Simulation summary

monoclinic ZrO2 (space group P21/c), C on O's site next to a vacancy of O, charge -1, spin 1/2, on the O site with 4 Zr at a mean 2.21 Å and the O site with 3 Zr at a mean 2.09 Å, about C1 symmetry, nucleus: Zr with 6 O at 2.10 to 2.30 Å and 1 C at 2.19 Å, 6.19 Å from the atom with the most spin by HSE06 (remark: hardly checked against measurements for such a metal; much of the isotropic part may be the PAW potential's error; the isotropic part is numerically unsure by about 3 MHz; the orbital term is left out, and may be large; the isotropic part lacks core polarization) => ⁹¹Zr isotropic hyperfine coupling constant -13.7 MHz